Computed values

formula	space group	theory	magnetic moment per atom [μB/atom]
MgPO<sub>3</sub>F	R-3	r²SCAN+rVV10	0.00